[r2SCAN] HfZr2TiO8 [C222], -1% uniaxial strain along [100]: energy relative to the unstrained cell = 0.591 meV/atom, uniaxial stress, positive in tension = -1.320 GPa
[BLYP] hexagonal SrZrZn6Ge3 [P-6, No. 174]: volume = 19.0 Å³/atom